First-principles data

Task: estimate the rev-vdW-DF2 result for CF₂O on Co(0001).
Answer: smallest bond length between O of the adsorbate and Co of the surface 2.02 angstrom, smallest bond length between C of the adsorbate and Co of the surface 1.94 angstrom, oxygen–carbon bond length in the adsorbate 1.36 angstrom and carbon–fluorine bond length in the adsorbate 1.38 angstrom